[r²SCAN] Ta2SrBa3O9 in P-3m1 (remark: has imaginary modes; without LO-TO splitting): top optical phonon = 838 cm-1
[r²SCAN+rVV10] MnAg4Te4 in I-42m (remark: without LO-TO splitting): top optical phonon = 172 cm-1
[r²SCAN] MnPF in P-1 (remark: without LO-TO splitting): top optical phonon = 422 cm-1
[r²SCAN+rVV10] Al2InSb3 in Cc (remark: without LO-TO splitting): top optical phonon = 320 cm-1
[r²SCAN] AuZnF5 in P-1 (remark: without LO-TO splitting): top optical phonon = 588 cm-1
[r²SCAN+U] Nb3TiO6 in R-3 (remark: without LO-TO splitting): top optical phonon = 735 cm-1
[r²SCAN] Pb2HoAl3O8 in Pn-3m (remark: has imaginary modes; without LO-TO splitting): top optical phonon = 1007 cm-1
[r²SCAN] CaSrBa2O4 in P2/m (remark: without LO-TO splitting): top optical phonon = 437 cm-1
[r²SCAN+rVV10] Ba2SeS in R-3m (remark: without LO-TO splitting): top optical phonon = 194 cm-1
[r²SCAN] sodium orthogermanate (Na4GeO4) in P-1 (remark: without LO-TO splitting): top optical phonon = 755 cm-1
[r²SCAN+rVV10] Ca2SrBa3Te6 in C2/m (remark: without LO-TO splitting): top optical phonon = 175 cm-1
[r²SCAN] CaPtIn in Pnma (remark: without LO-TO splitting): top optical phonon = 199 cm-1